First-principles data

Calculations on ordered Hf₀.₅Zr₀.₂₅Ti₀.₂₅O₂ in Pmm2 with PBE (remark: doubtful: it includes the strain energy of another functional's geometry) yield an enthalpy of formation of -3.33 eV atom⁻¹.

With optB88-vdW, we obtain for Zn₄YLiGe₄ in P4mm an enthalpy of formation of -0.19 eV atom⁻¹.

Calculations on ordered Cs₀.₅Rb₀.₅SnI₃ in P4/mmm with PBE+D3(BJ) yield an enthalpy of formation of -1.21 eV atom⁻¹.

Calculations on PbPtSeTe in P4/mmm with LDA (remark: doubtful: it includes the strain energy of another functional's geometry) yield an enthalpy of formation of -0.05 eV atom⁻¹.

Calculations on KLiTa2O6 in R32 with SevenNet-l3i5 (machine-learned potential) yield an enthalpy of formation of -2.62 eV atom⁻¹.

With PW91, we obtain for InPdLa in P6̄2m (remark: doubtful: it includes the strain energy of another functional's geometry) an enthalpy of formation of -0.81 eV atom⁻¹.

Calculations on HfNbIr2O8 in C2/m with MS2 (remark: doubtful: it includes the strain energy of another functional's geometry) yield an enthalpy of formation of -2.00 eV atom⁻¹.

With PBEsol, we obtain for HfNbW2Mo4 in P4/mmm an enthalpy of formation of -0.10 eV atom⁻¹.